First-principles data

Within DFT (PBE), tetragonal barium lanthanum manganese antimonide (BaLaMn2Sb4) in I4mm is found to have a total magnetic moment per atom of 0.0 μ_B/atom.
monoclinic potassium iron sulfide (KFeS2) in C2/c was studied in DFT (PBE), where its total magnetic moment per atom equals 0.0 μ_B/atom.
Within DFT (PBE), rhombohedral Fe2Co2Ni intermetallic in R3m (-4.5% (0001) biaxial strain, out-of-plane dimension fixed) is found to have a total magnetic moment per atom of 1.5 μ_B/atom.
Within DFT (r2SCAN), Co6Zn2BN in P4/mmm is found to have a total magnetic moment per atom of 0.8 μ_B/atom.
Within DFT (PBEsol), orthorhombic TiTaCo2Al8 intermetallic in Imm2 ((001) plane strained biaxially by +2%) is found to have a total magnetic moment per atom of 0.0 μ_B/atom.
Experiment gives unstrained Co2MnSi (Fm-3m) a saturation moment per atom of 1.27 μB (ground state). Heusler Co2MnSi (shear strain of +6.75% between the [110] and [001] directions) was studied in DFT (PBEsol), where its total magnetic moment per atom equals 1.2 μ_B/atom.
Within WC, orthorhombic AuVOSe in Pmm2 is found to have a total magnetic moment per atom of 0.2 μ_B/atom.
Within DFT-LDA, a sheet of MnPTe3 is found to have a total magnetic moment per atom of 0.3 μ_B/atom.
La2CoAlO6 in P4/mmm was studied in rev-vdW-DF2, where its total magnetic moment per atom equals 0.1 μ_B/atom.
Within LAK, orthorhombic manganese nickel fluoride (MnNiF4) in Cmmm (lattice parameters set to FeNiF4 values) is found to have a total magnetic moment per atom of 1.2 μ_B/atom.
Within DFT-LDA, tetragonal FePt2Ni5 intermetallic in P4/mmm ((001) plane strained biaxially by -0.75%) is found to have a total magnetic moment per atom of 0.8 μ_B/atom.
orthorhombic potassium chromium fluoride (KCr3F10) in Fdd2 was studied in DFT (r2SCAN), where its total magnetic moment per atom equals 0.2 μ_B/atom.
Experiment gives SrRuO3 (Pnma) a saturation moment per atom of 0.32 μB. Within RPBE, cubic SrRuO3 in Pm-3m (remark: not the ground state) is found to have a total magnetic moment per atom of 0.4 μ_B/atom.
Within DFT (r2SCAN), monoclinic lithium chromium niobium oxide (Li2Cr3NbO8) in Cc is found to have a total magnetic moment per atom of 0.0 μ_B/atom.
Within DFT (PBE), monoclinic V11MnB6C2 in P2/m is found to have a total magnetic moment per atom of 0.0 μ_B/atom.
tetragonal ordered Sr0.5Ca0.5MnBi2 in P4mm was studied in LAK (remark: not the ground state), where its total magnetic moment per atom equals 1.1 μ_B/atom.
Within AM05, tetragonal barium manganese arsenide (BaMn2As2) in I4/mmm (AFM stacking of FM (001) layers) is found to have a total magnetic moment per atom of 0.0 μ_B/atom.
tetragonal TaFePtNi intermetallic in P4mm was studied in DFT (PBE), where its total magnetic moment per atom equals 0.9 μ_B/atom.
Within DFT (PBEsol), orthorhombic cobalt manganese boride (CoMn3B2) in Fmm2 is found to have a total magnetic moment per atom of 0.5 μ_B/atom.
Within DFT (r2SCAN), cubic Fe3Ga intermetallic in Pm-3m (lattice parameters set to Fe3Si values) is found to have a total magnetic moment per atom of 1.8 μ_B/atom.
orthorhombic CsGeVO4 in Pnma was studied in PBE+U, where its total magnetic moment per atom equals 0.3 μ_B/atom.
trigonal cerium yttrium scandium oxide (Ce2YScO6) in P3m1 was studied in DFT (r2SCAN), where its total magnetic moment per atom equals 0.2 μ_B/atom.
As measured, unstrained CoNi3 (Fm-3m) has a saturation moment per atom of 0.9 μB (extrapolated to 0 K and infinite field, magnetic induction). Within DFT (PBEsol), orthorhombic CoNi3 intermetallic in Cmmm ((001) plane strained biaxially by -1%) is found to have a total magnetic moment per atom of 0.9 μ_B/atom.
Fe3CoPt3Ni5 in Pmm2 was studied in DFT (PBE), where its total magnetic moment per atom equals 1.2 μ_B/atom.